atomic H adsorbed on Ni/Si-terminated NiSi(111) precovered with 1.9 (EtCp) per nm² (lateral cell area: 1.54 nm²) was studied in RPBE//rev-vdW-DF2 (remark: the same calculation in rev-vdW-DF2 missed its lab check on clean surfaces; the clean surface's cell may differ in width), where its change in adsorption energy from the clean surface (positive if weaker) equals -0.03 eV. Within optB88-vdW//rev-vdW-DF2, HCOO adsorbed on Ru(0001) precovered with 2,3-dimethylbutadiene at 1.3 molecules per nm² (1.59 nm² cell, dmbd: 2,3-dimethylbutadiene) (remark: the same calculation in rev-vdW-DF2 missed its lab check on clean surfaces; the clean surface's cell may differ in width) is found to have a change in adsorption energy from the clean surface (positive if weaker) of -0.11 eV. HCOO on acac-precovered Ir(111) (1.9 acac/nm²) (1.61 nm² cell, acac: acetylacetonate) was studied in r2SCAN+rVV10//rev-vdW-DF2 (remark: the same calculation in rev-vdW-DF2 missed its lab check on clean surfaces; the clean surface's cell may differ in width), where its change in adsorption energy from the clean surface (positive if weaker) equals -0.10 eV. Within rev-vdW-DF2, CH3 adsorbed on Si-terminated CoSi2(111) precovered with 3.4 ethylcyclopentadienyl (EtCp) per nm² (lateral cell area: 1.49 nm²) (remark: this method missed its lab check on clean surfaces; the layer has a lower arrangement that the search missed; the clean surface's cell may differ in width) is found to have a change in adsorption energy from the clean surface (positive if weaker) of 0.14 eV. Within rev-vdW-DF2, Al(CH3)2 adsorbed on Al-terminated θ-CuAl2(001) precovered with 2.2 dmap per nm² (1.83 nm² cell, dmap: 1-dimethylamino-2-propoxide) (remark: this method missed its lab check on clean surfaces; the surface itself rearranges; the clean surface's cell may differ in width) is found to have a change in adsorption energy from the clean surface (positive if weaker) of 0.09 eV. Ru(Me-amd)2(CO)2 adsorbed on Al-terminated RuAl(100) precovered with 14.9 Al per nm² (1.61 nm² cell, Me-amd: N,N'-dimethylacetamidinate) was studied in rev-vdW-DF2 (remark: this method missed its lab check on clean surfaces; the surface itself rearranges; the layer is metastable; it binds differently on the clean surface), where its change in adsorption energy from the clean surface (positive if weaker) equals -0.04 eV. Within RPBE//rev-vdW-DF2, Si3H8 adsorbed on Si-terminated TaSi2(10-12) precovered with 3.9 N(CH3)2 per nm² (1.53 nm² cell) (remark: the same calculation in rev-vdW-DF2 missed its lab check on clean surfaces; an adsorbed state may be short-lived; it may split as it lands; it binds differently on the clean surface) is found to have a change in adsorption energy from the clean surface (positive if weaker) of 0.48 eV. Within optB88-vdW//rev-vdW-DF2, SiH2CH3 adsorbed on Si-terminated tetragonal MoSi2(112) precovered with 3.6 (Cp) per nm² (lateral cell area: 1.65 nm²) (remark: the same calculation in rev-vdW-DF2 missed its lab check on clean surfaces; the layer rearranges into a higher form than its reference, and a lower one may exist; the search may have missed a lower arrangement of the layer; the clean surface's cell may differ in width) is found to have a change in adsorption energy from the clean surface (positive if weaker) of 0.86 eV. SiH3SiH2 adsorbed on Si-terminated NbSi2(10-12) precovered with 5.2 I per nm² (lateral cell area: 1.53 nm²) was studied in r2SCAN+rVV10//rev-vdW-DF2 (remark: the same calculation in rev-vdW-DF2 missed its lab check on clean surfaces; the layer rearranges into a higher form than its reference, and a lower one may exist; an adsorbed state may be short-lived; the clean surface was searched harder than the layer), where its change in adsorption energy from the clean surface (positive if weaker) equals 0.82 eV. Si3H8 adsorbed on Si-terminated C54-TiSi2(111) precovered with 3.9 (Cp) per nm² (1.82 nm² cell) was studied in RPBE//rev-vdW-DF2 (remark: the same calculation in rev-vdW-DF2 missed its lab check on clean surfaces; it may split as it lands; an adsorbed state may be short-lived; the layer has a lower arrangement that the search missed; the clean surface's cell may differ in width; it binds differently on the clean surface), where its change in adsorption energy from the clean surface (positive if weaker) equals -0.09 eV. AlH3(N(CH3)3) adsorbed on Al/Rh-terminated RhAl(110) precovered with 5.9 Cl per nm² (lateral cell area: 1.01 nm²) was studied in optB88-vdW//rev-vdW-DF2 (remark: the same calculation in rev-vdW-DF2 missed its lab check on clean surfaces; the layer rearranges into a higher form than its reference, and a lower one may exist; it may split as it lands), where its change in adsorption energy from the clean surface (positive if weaker) equals 0.19 eV. Within rev-vdW-DF2, adsorbed Rh(CO)2 on Rh(111) with preadsorbed I at 2.5 atoms/nm² (lateral cell area: 1.57 nm²) (remark: this method missed its lab check on clean surfaces; a ligand is bound by another atom than usual; the clean surface's cell may differ in width) is found to have a change in adsorption energy from the clean surface (positive if weaker) of -0.01 eV.